DFT results

Compound & Space group & Case & Functional & Remark & Surface energy σ [J m⁻²] \\
\hline
Hf₃CO₄ & R-3m, no. 166 & (10-14) face & r2SCAN & - & 1.29 \\
kesterite Ag₂CdSnS₄ & - & (110) face & r2SCAN+rVV10 & perhaps lowered by a distortion & 0.61 \\
Au₂SiO₃ & P4₁, no. 76 & (110) face & r2SCAN & may be polar & 0.52 \\
GeSi₂O₆ & P3₂, no. 145 & (11-21) face & r2SCAN & - & 1.43 \\